First-principles data

## β-silicon nitride (P6<sub>3</sub>/m), Si–vacancy complex (Si<sub>N</sub>–V<sub>N</sub>), N sites with 3 Si ligands, mean bond length 1.73 Å, and 3 Si ligands, mean bond length 1.74 Å, net spin moment 0 μB when the charge is 0 and 1 μB when it is -1, metastable geometry at charge -1
HISS results
remark: one charge is never the lowest (negative U); this method missed its lab check
acceptor ionization energy (0/−): 4.34 eV
trap depth E<sub>c</sub> − E<sub>t</sub> (0/−): 2.29 eV